Computed values

We ran SevenNet-l3i5 (machine-learned potential) on a barium dopant on a cesium site (BaCs) in tetragonal CsZn₄P₃ (cesium zinc phosphide) (space group No. 123) (1-in-4 replacement) and found that its substitution energy E_sub is -1.06 eV.
We ran HSE06 hybrid DFT on Pb substituting for Sn in Cu2HgSnS4 (space group I-42m) (1 in 4) (remark: doubtful: it includes the strain energy of another functional's geometry) and found that its substitution energy E_sub is 1.17 eV.
We ran r2SCAN meta-GGA on a gallium dopant on a zinc site (GaZn) (8-fold site) in rhombohedral Ca₄Zn₃Sn intermetallic (space group No. 166) (1-in-12 replacement) and found that its substitution energy E_sub is -0.72 eV.
We ran MACE-MPA-0 (machine-learned potential) on Li substituting for W in hP12-WB2 (space group P63/mmc) (1 in 16) and found that its substitution energy E_sub is 0.68 eV.
When a vanadium dopant on a titanium site in cubic Ti₆Ir₇Al₁₆ intermetallic (space group No. 225) (1-in-6 replacement) is calculated with r2SCAN meta-GGA, the substitution energy E_sub is 0.61 eV.
When an oxygen dopant on a sulfur site (OS) in hexagonal titanium monosulfide (TiS) (space group No. 187) (1-in-18 replacement) is calculated with DFT (PBEsol), the substitution energy E_sub is -0.60 eV.
We ran DFT-LDA on Zn substituting for Sn in Mg9GaSn2 (space group P4/mmm) (1 in 8) (remark: doubtful: it includes the strain energy of another functional's geometry) and found that its substitution energy E_sub is 0.51 eV.
When a zirconium dopant on an ytterbium site (ZrYb) in trigonal YbPdTl intermetallic (space group No. 157) (1-in-9 replacement) is calculated with DFT (PBEsol), the substitution energy E_sub is 0.75 eV.
We ran PET-OMat-S (machine-learned potential) on Sn substituting for Ga in MnGaGe (space group P4/nmm) (1 in 8) and found that its substitution energy E_sub is 0.80 eV.
When a manganese dopant on a ruthenium site (MnRu) in FeSi-type RuGe (1-in-16 replacement) is calculated with MACE-MPA-0 (machine-learned potential), the substitution energy E_sub is 0.03 eV.
We ran DFT (PBEsol) on a nickel dopant on a copper site (NiCu) in monoclinic CoCu₂Al₄ intermetallic (space group No. 12) (1-in-10 replacement) and found that its substitution energy E_sub is -0.74 eV.
We ran BEEF-vdW on a niobium dopant on a hafnium site (NbHf) (next to 4 C and 1 N) in monoclinic Hf₈C₄N₃ (space group No. 12) (1-in-16 replacement) (remark: doubtful: it includes the strain energy of another functional's geometry) and found that its substitution energy E_sub is 0.67 eV.
When Hg substituting for Zn (14-fold site) in Cu4Zn8Sn (space group C2/m) (1 in 16) is calculated with DFT (PBEsol), the substitution energy E_sub is 0.28 eV.
We ran SevenNet-0 (machine-learned potential) on an arsenic dopant on a silicon site (AsSi) (6-fold site) in trigonal Zr₂Ni₁₂Si₇ (zirconium nickel silicide) (space group No. 147) (1-in-14 replacement) and found that its substitution energy E_sub is 0.57 eV.
When an antimony dopant on an aluminum site (SbAl) in tetragonal Pt₃Al intermetallic (space group No. 140) (1-in-8 replacement) is calculated with DFT (PBEsol) (remark: doubtful), the substitution energy E_sub is 1.90 eV.
When a tellurium dopant on an arsenic site (TeAs) (site 1 of 2) in orthorhombic ordered Ga₀.₅Al₀.₅P₀.₂₅As₀.₇₅ (space group No. 42) (1-in-12 replacement) is calculated with MACE-MPA-0+D3(BJ) (machine-learned potential), the substitution energy E_sub is 0.09 eV.
When a copper dopant on a zinc site (CuZn) in orthorhombic zinc germanium nitride (1-in-8 replacement) is calculated with MACE-MPA-0 (machine-learned potential), the substitution energy E_sub is 1.83 eV.
When an arsenic dopant on a bismuth site (AsBi) (site 1 of 2) in orthorhombic Ca₂Bi₂O₇ (calcium bismuth oxide) (space group No. 74) (1-in-8 replacement) is calculated with DFT (PBEsol), the substitution energy E_sub is -1.31 eV.
When Zn substituting for Ni in Ni3CuS8 (space group R-3) (1 in 6) is calculated with r2SCAN meta-GGA (remark: doubtful), the substitution energy E_sub is -1.81 eV.
We ran PET-OMat-S (machine-learned potential) on Ni substituting for Pt in TaPtCuZn (space group F-43m) (1 in 8) and found that its substitution energy E_sub is 0.86 eV.
We ran r2SCAN meta-GGA on a niobium dopant on an aluminum site (NbAl) in Heusler TiCo₂Al (1-in-8 replacement) and found that its substitution energy E_sub is 1.57 eV.
When a tin dopant on a chromium site (SnCr) in C15 NbCr₂ (space group No. 227) (1-in-16 replacement) is calculated with r2SCAN meta-GGA, the substitution energy E_sub is 0.11 eV.
We ran DFT (PBEsol) on a silicon dopant on a sulfur site (SiS) (site 4 of 5) in monoclinic zinc sulfide (ZnS) (space group No. 8) (1-in-20 replacement) (remark: doubtful) and found that its substitution energy E_sub is 4.20 eV.
When a copper dopant on a gold site (CuAu) (next to 4 Au and 8 Pd) in monoclinic TiPd₄Au₃ intermetallic (space group No. 12) (1-in-12 replacement) is calculated with r2SCAN meta-GGA, the substitution energy E_sub is 0.15 eV.
We ran r2SCAN meta-GGA on a vanadium dopant on a chromium site in MoSi2-type Cr₂Al (1-in-18 replacement) and found that its substitution energy E_sub is -0.38 eV.
When a tin dopant on a cadmium site (SnCd) in chalcopyrite cadmium germanium arsenide (1-in-8 replacement) is calculated with PET-OMat-S+D3(BJ) (machine-learned potential), the substitution energy E_sub is 0.71 eV.
When a niobium dopant on a scandium site (NbSc) (9-fold site) in orthorhombic Sc₅Si₂Sb (space group No. 69) (1-in-20 replacement) is calculated with r2SCAN+D3(BJ)-ATM (remark: doubtful: it includes the strain energy of another functional's geometry), the substitution energy E_sub is 0.69 eV.
When Y substituting for V in zircon-type ScVO4 (space group I41/amd) (1 in 6) is calculated with AM05 (remark: doubtful: it includes the strain energy of another functional's geometry), the substitution energy E_sub is 2.53 eV.
When a phosphorus dopant on an oxygen site (PO) in double perovskite Ba₂ScSbO₆ (1-in-24 replacement) is calculated with r2SCAN+D3(BJ)-ATM, the substitution energy E_sub is 8.07 eV.
We ran r2SCAN meta-GGA on a mercury dopant on a zinc site (HgZn) in orthorhombic La₄Pt₃Zn intermetallic (space group No. 25) (1-in-4 replacement) and found that its substitution energy E_sub is -0.35 eV.
We ran PET-OMat-S (machine-learned potential) on a tantalum dopant on an iron site (TaFe) in tetragonal iron trigallide (FeGa₃) (space group No. 136) (1-in-8 replacement) and found that its substitution energy E_sub is 1.73 eV.
We ran HSE06 hybrid DFT on an osmium dopant on an iron site (OsFe) in CuAl2-type iron digermanide (1-in-8 replacement) (remark: doubtful) and found that its substitution energy E_sub is -0.79 eV.